1. Pmn21 WTe2(001) on P-1 HfZrO4(110) [baddeleyite (110)]: r²SCAN+rVV10 (remark: this method failed a lab check: work of separation) work of separation 0.416 J/m2
2. film of MoP (10-10) on TiSi2 (010) [Cmcm]: r²SCAN+rVV10 work of separation 3.14 J/m2, shortest interatomic distance across the interface 2.33 Å, CPD 1.60 eV
3. Ag(111) on ZnO(11−20) (wurtzite structure): r²SCAN+rVV10 (remark: this method failed a lab check: a work of adhesion's change between two substrates) work of separation 1.09 J/m2, interfacial work of adhesion (bounded above by 2γ of the metal) 1.09 J/m2, Young's contact angle 96.9 degrees
4. film of ScPtSb (110) on ZnSnSb2 (101), fit 3: r²SCAN+rVV10 work of separation 1.31 J/m2, shortest interatomic distance across the interface 2.62 Å, interface dipole -0.405 eV
5. film of CaHBr (001) on Bi2Ti4O11 (100): r²SCAN+rVV10 work of separation 0.134 J/m2, shortest interatomic distance across the interface 3.40 Å, interface dipole -0.191 eV
6. film of Al (100) on ScTe (10-11), fit 3: r²SCAN+rVV10 work of separation 1.74 J/m2, shortest interatomic distance across the interface 2.86 Å, CPD 0.800 eV
7. film of HfB12 (100) on Cu (100), fit 4: r²SCAN+rVV10 work of separation 3.06 J/m2, shortest interatomic distance across the interface 2.09 Å, CPD -0.618 eV
8. film of Au (111) on YZn (111): r²SCAN+rVV10 work of separation 3.16 J/m2, shortest interatomic distance across the interface 2.64 Å, CPD 2.72 eV
9. film of SeO2 (100) on WSe2 (0001): r²SCAN+rVV10 work of separation 0.181 J/m2, shortest interatomic distance across the interface 2.89 Å, interface dipole -0.0797 eV
10. film of Ti2GaC (0001) on Ag (111): r²SCAN+rVV10 work of separation 3.29 J/m2, shortest interatomic distance across the interface 2.63 Å, CPD 0.305 eV
11. film of GaP (110) on SrTiO3 (110), fit 3: r²SCAN+rVV10 work of separation 0.730 J/m2, shortest interatomic distance across the interface 1.62 Å, interface dipole 0.293 eV
12. film of Er (10-11) on WC (10-11), fit 4: r²SCAN+rVV10 work of separation 3.47 J/m2, shortest interatomic distance across the interface 2.46 Å, CPD -0.848 eV
13. film of monoclinic Al2O3 (100) on WSe2 (0001): r²SCAN+rVV10 work of separation 0.384 J/m2, shortest interatomic distance across the interface 3.18 Å, interface dipole 0.123 eV
14. film of Nb (110) on LaScO3 (100): r²SCAN+rVV10 (remark: this method failed a lab check: work of separation) work of separation 2.03 J/m2
15. Fd-3m Ge(110) on P3121 BaZnO2(10-12), fit 2: r²SCAN+rVV10 work of separation 1.59 J/m2, shortest interatomic distance across the interface 1.82 Å, interface dipole 2.15 eV
16. film of cubic GeTe (100) on NaBr (100): r²SCAN+rVV10 work of separation 0.374 J/m2, shortest interatomic distance across the interface 3.26 Å, interface dipole 0.385 eV
17. film of Rb2PtCl6 (110) on MgTe2 (110), fit 2: r²SCAN+rVV10 work of separation 0.249 J/m2, shortest interatomic distance across the interface 2.52 Å, interface dipole -0.0600 eV
18. Pnma NiSi(011) on P42/mnm GeO2(101), fit 2: r²SCAN+rVV10 (remark: this method failed a lab check: work of separation) work of separation 1.96 J/m2
19. film of Sb2S3 (100) on BaWO4 (001): r²SCAN+rVV10 work of separation 0.285 J/m2, shortest interatomic distance across the interface 2.77 Å, interface dipole 0.170 eV
20. film of V (100) on BaNb4O6 (001): r²SCAN+rVV10 work of separation 3.84 J/m2, shortest interatomic distance across the interface 1.95 Å, CPD 0.730 eV
21. film of Sb (0001) on HoRh (110): r²SCAN+rVV10 work of separation 1.65 J/m2, shortest interatomic distance across the interface 2.59 Å, CPD 0.536 eV
22. film of Pb2OClF (111) on Si (110), fit 2: r²SCAN+rVV10 work of separation 1.18 J/m2, shortest interatomic distance across the interface 1.64 Å, interface dipole -0.462 eV
23. film of FePt (100) on Gd3GaO6 (110): r²SCAN+rVV10 (remark: this method failed a lab check: work of separation) work of separation 1.68 J/m2
24. Fm-3m Cs2TeCl6(111) on P63mc ZnS(10-10) [4H polytype]: r²SCAN+rVV10 work of separation 0.319 J/m2, shortest interatomic distance across the interface 2.48 Å, interface dipole -1.67 eV